Computed values

* Fe1 Ga1 Ge1 in #70, Sn replacing Ge, 1 out of 12: r2SCAN electronic density of states near the Fermi level (within about 0.4 eV) 0.446 states/eV per atom, DOS spin polarization near E<sub>F</sub> -14.99 %, total spin magnetic moment of the cell 18.95 μ_B, maximum atom-resolved spin moment 1.927 μ_B
* (010) As1 Cs1 Zn1 surface in #12, t<sub>film</sub> = 4.2 Å: r2SCAN CBM depth below vacuum 2.89 eV
* Ag2 Au10 La1 in #2, Mg replacing Ag, 1 out of 4: HSE06 electronic density of states near the Fermi level (within about 0.4 eV) 0.263 states/eV per atom
* rock-salt InAs in Fm-3m, Mo substituting for In, 1 in 16: r2SCAN (remark: doubtful) electronic density of states near the Fermi level (within about 0.4 eV) 0.420 states/eV per atom
* Fe3 Ti2 Zr1 in #123: BEEF-vdW electronic density of states near the Fermi level (within about 0.2 eV) 0.427 states/eV per atom
* Hg1 Mg1 S2 in #166, neutral vacant Mg site, pure-element reservoirs, 28-atom supercell: PBEsol ΔE<sub>f</sub> 5.66 eV
* P4 Pd2 Sr1 in #139: HSE06 elastic stiffness coefficient c<sub>33</sub> 163.6 GPa, elastic stiffness coefficient c<sub>44</sub> 31.39 GPa, Hill-averaged Poisson ratio 0.318, v<sub>L</sub> (polycrystal) 5.430 km s⁻¹, shear sound speed (polycrystalline) 2.807 km s⁻¹, Debye temperature from elastic constants 348.9 K
* (001) Mo1 V10 surface in #12, t<sub>film</sub> = 5.6 Å: PBEsol vacuum work function 3.76 eV
* Ca1 Cu7 O12 in #204, neutral C at an interstitial site, pure-element reservoirs, 40-atom supercell: PET-OMAD-S (machine-learned potential) ΔE<sub>f</sub> -0.85 eV
* Al1 As4 Ga3 in #4, Zn replacing Ga (site 3 of 3), 1 out of 12: PBEsol substitution energy E<sub>sub</sub> 0.39 eV
* Sn4 Ta1 Ti1 in #140: HSEsol electronic density of states near the Fermi level (within about 0.4 eV) 0.441 states/eV per atom
* Ru1 Ta15 in #221, neutral Ru-on-Ta antisite defect (site 4 of 4), Ru-rich case, periodic cell with 32 atoms: PBEsol ΔE<sub>f</sub> -0.90 eV